{"formula": "tetragonal BrClCsISn", "sg": "No. 123", "case": "2 + 2 superlattice", "xc": "DFT (PBEsol)", "remark": "doubtful: it includes the strain energy of another functional's geometry", "heat of formation [eV atom⁻¹]": -1.3}
{"formula": "Ti2CuRuNi2Al2", "sg": "P4mm", "case": "1 + 1 superlattice", "xc": "DFT (LDA)", "remark": "doubtful: it includes the strain energy of another functional's geometry", "heat of formation [eV atom⁻¹]": -0.5}